{"formula": "initially clean m-ZrO₂(001) after O → 2 Br exchange at 0.9 O/nm² (rearranged structure)", "case": "surface area of 1.07 nm² per cell", "xc": "r2SCAN+rVV10", "mean Bader charge (added Br bonded to 2 Zr) [e]": -0.68, "mean Br-Zr bond length (added Br bonded to 2 Zr) [Å]": 2.785}
{"formula": "bare Pd(111) following fluorine adsorption, 11.4 × 10¹⁴ cm⁻² F added", "case": "surface area of 0.79 nm² per cell", "xc": "r2SCAN+rVV10", "remark": "a rebuilt layer, which a real surface needn't reach; its electronic state is in doubt; r2SCAN+rVV10's magnetism here may be an artefact", "mean Bader charge (added F bonded to 2 Pd) [e]": -0.59, "mean F-Pd bond length (added F bonded to 2 Pd) [Å]": 2.054}
{"formula": "hexagonal La₂O₃(0001) surface, bare to begin with, after 0.8 O per nm² were each replaced by 2 Cl", "case": "surface area of 1.20 nm² per cell", "xc": "r2SCAN+rVV10", "mean Bader charge (added Cl bonded to 3 La) [e]": -0.78, "mean Cl-La bond length (added Cl bonded to 3 La) [Å]": 3.010}
{"formula": "F-substituted (1.0 N per nm², 3 F per N removed) GaN(101̄0) with one F atop each top Ga and one H atop each top N", "case": "surface area of 0.99 nm² per cell", "xc": "r2SCAN+rVV10", "remark": "a rebuilt layer, which a real surface needn't reach", "mean Bader charge (added F bonded to 1 Ga) [e]": -0.73, "mean F-Ga bond length (added F bonded to 1 Ga) [Å]": 1.754}
{"formula": "bare W(110) following sulfur adsorption, 14.2 × 10¹⁴ cm⁻² S added", "case": "surface area of 0.85 nm² per cell", "xc": "r2SCAN+rVV10", "remark": "a rebuilt layer, which a real surface needn't reach", "mean Bader charge (added S bonded to 3 W) [e]": -0.72, "mean S-W bond length (added S bonded to 3 W) [Å]": 2.408}
{"formula": "(001) surface of anatase TiO₂, initially clean, following adsorption of 0.8 HCl nm⁻²", "case": "surface area of 1.28 nm² per cell", "xc": "r2SCAN+rVV10", "remark": "a rebuilt layer, which a real surface needn't reach; the starting surface has a lower form", "mean Bader charge (added H bonded to 1 O) [e]": 0.63, "mean H-O bond length (added H bonded to 1 O) [Å]": 0.980}
{"formula": "bare Rh(111) following chlorine adsorption, 16.1 × 10¹⁴ cm⁻² Cl added", "case": "surface area of 0.75 nm² per cell", "xc": "r2SCAN+rVV10", "remark": "a rebuilt layer, which a real surface needn't reach; r2SCAN+rVV10's magnetism here may be an artefact", "mean Bader charge (added Cl bonded to 2 Rh) [e]": -0.33, "mean Cl-Rh bond length (added Cl bonded to 2 Rh) [Å]": 2.339}
{"formula": "bare Ag(111) following sulfur adsorption, 13.9 × 10¹⁴ cm⁻² S added", "case": "surface area of 0.86 nm² per cell", "xc": "r2SCAN+rVV10", "remark": "a rebuilt layer, which a real surface needn't reach", "mean Bader charge (added S bonded to 5 Ag, with at least one of those over 0.6 Å above it) [e]": -0.70, "mean S-Ag bond length (added S bonded to 5 Ag, with at least one of those over 0.6 Å above it) [Å]": 2.583}